Computed values

According to LAK with a full core hole on r2SCAN geometries, an O atom (neighbours Ga at 1.83 Å (which has 4 O), Zn at 1.98 Å (4 O), In at 2.14 Å (5 O)) in non-crystalline In–Ga–Zn oxide with [In]:[Ga]:[Zn] = 1:1:4 (quenched, defect-free, sample ID 3, 1 eV broadening applied, energy calibrant: measured ZnO peak) (remark: such values missed their lab check; a learned potential made the glass) has an onset of the O K-edge absorption (where the cross-section reaches 0.25 Mb) of 531.87 eV, a centroid of the O K-edge absorption (over 528 to 548 eV) of 538.37 eV, a peak energy of the O K-edge absorption (1st of 5 peaks) of 533.4 eV, a peak energy of the O K-edge absorption (2nd of 5 peaks) of 535.2 eV, a peak energy of the O K-edge absorption (3rd of 5 peaks) of 537.7 eV and a peak energy of the O K-edge absorption (4th of 5 peaks) of 540.6 eV.